DFT results

r²SCAN+rVV10 predicts that LiMo₃Re₃Te₈ [P1] has a bulk modulus of 53 GPa. r2SCAN gives La₃Si₂ [P4/mbm] (remark: the magnetic order is undecided) a net moment of 0.15 μB per atom. r²SCAN+rVV10 predicts that In₂MgSb₄Sn [P4̄2m] has an energy of formation of -0.19 eV per atom. r²SCAN+U gives Fe₃O₁₀Sb₂ [P4₂/mnm] a density of 5.81 g/cm³, an energy above competing phases of 57 meV/atom and a states at Fermi level of 0.18 per eV per atom.